Simulation summary

At the rev-vdW-DF2 level, Ca7Bi3O2 (space group Cmmm) shows a net magnetic moment of 0.00 μB per atom.

According to DFT (r2SCAN), L12 Ni3Ge has a net magnetic moment of 0.00 μB per atom.

At the DFT (r2SCAN) level, Ba7Bi8O24 (space group P-4m2) shows a net magnetic moment of 0.00 μB per atom.

According to DFT (r2SCAN), GeSiAs2 (space group Pm) has a net magnetic moment of 0.00 μB per atom.

According to DFT (r2SCAN), Ba2AuSn16 (space group C2/m) has a net magnetic moment of 0.00 μB per atom.

At the DFT (r2SCAN) level, NaSrMg (space group Imma) shows a net magnetic moment of 0.00 μB per atom.

According to HSEsol, Y3CNS (space group P3m1) has a net magnetic moment of 0.00 μB per atom.

At the hybrid DFT (HSE06) level, AuScTe2 (space group R3m) shows a net magnetic moment of 0.00 μB per atom.

According to DFT (r2SCAN), CaBeAlSiSb (space group P3m1) has a net magnetic moment of 0.00 μB per atom.

At the DFT (r2SCAN) level, LiBaMgGaS4 (space group I-4) shows a net magnetic moment of 0.00 μB per atom.

At the DFT (r2SCAN) level, CaTa2O6 (space group Pbcn) shows a net magnetic moment of 0.00 μB per atom.

According to DFT (r2SCAN), Ga3P3N8 (space group P-1) has a net magnetic moment of 0.00 μB per atom.

At the DFT (r2SCAN) level, Pt2HfAl (space group P63/mmc) shows a net magnetic moment of 0.00 μB per atom.

At the r2SCAN+U level, Bi3Ni2MnO3(PO4)3 (space group P-1) (remark: the magnetic order is undecided) shows a net magnetic moment of 0.00 μB per atom.

According to DFT (r2SCAN), BiNb5O4 (space group P4/mmm) has a net magnetic moment of 0.00 μB per atom.

According to hybrid DFT (HSE06), NaTl2AgMo9Se11 (space group P-1) has a net magnetic moment of 0.00 μB per atom.

At the r2SCAN+U level, BeCr2O4 (space group Fd-3m) shows a net magnetic moment of 0.00 μB per atom.

According to hybrid DFT (HSE06), β-NaFeO2-type MgSiN2 has a net magnetic moment of 0.00 μB per atom.

According to DFT (r2SCAN), Ca2MgPd6 (space group Fm-3m) has a net magnetic moment of 0.00 μB per atom.

According to DFT (r2SCAN), K4ZnO3 (space group Cc) has a net magnetic moment of 0.00 μB per atom.

At the r2SCAN+rVV10 level, Ba16NiZn2Si29 (space group Pmm2) shows a net magnetic moment of 0.00 μB per atom.

At the r2SCAN+rVV10 level, Lu5Sn3O (space group P63/mcm) shows a net magnetic moment of 0.00 μB per atom.

According to r2SCAN+rVV10, KNdTi2O6 (space group Fm-3m) (remark: 4f moments left out) has a net magnetic moment of 0.00 μB per atom.

At the r2SCAN+U level, Bi3FeO6 (space group Cmc21) shows a net magnetic moment of 0.00 μB per atom.

According to PBE0, YAlF6 (space group Fm-3m) has a net magnetic moment of 0.00 μB per atom.

At the rev-vdW-DF2 level, IrGe2 (space group Fm-3m) shows a net magnetic moment of 0.00 μB per atom.

At the DFT (PBEsol) level, MoTe3O9 (space group P31c) shows a net magnetic moment of 0.00 μB per atom.

At the r2SCAN+rVV10 level, LaAcO2Te (space group I4mm) shows a net magnetic moment of 0.00 μB per atom.

At the DFT (r2SCAN) level, Ac3SbO3 (space group Pnma) shows a net magnetic moment of 0.00 μB per atom.

At the DFT (r2SCAN) level, TiNbB4 (space group P6/mmm) shows a net magnetic moment of 0.00 μB per atom.

According to DFT (r2SCAN), Zr4RhH12 (space group Im-3m) has a net magnetic moment of 0.00 μB per atom.

According to SCAN, ZnSn2TeO8 (space group C2/m) has a net magnetic moment of 0.00 μB per atom.